First-principles data

HSE12s run on Sc₂Zr₂Si₃GeAs₄ [Fmm2] (remark: doubtful: the cell and its end members may not have kept one structure) finished: energy of mixing from ScZrGe2As2 and ScZrSi2As2 in the P4mm structure = 2.920 meV/atom